{"compound": "amorphous 1:1:4 indium-gallium-zinc oxide", "system": "Ga atom (bonded to 4 O at 1.81 to 1.87 Å), no defects, quench #6", "method": "HSE06 on r2SCAN geometries", "remark": "such values missed their lab check; a learned potential made the glass", "⁷¹Ga C_Q [MHz]": 12.1}
{"compound": "amorphous Ga-Zn mixed oxide with a molar Ga-to-Zn ratio of 5:1", "system": "Ga atom (bonded to 4 O at 1.85 to 1.93 Å), no defects, quench #3", "method": "r²SCAN", "remark": "such values missed their lab check; a learned potential made the glass", "⁷¹Ga C_Q [MHz]": 25.8, "quadrupolar asymmetry parameter ηQ": 0.43}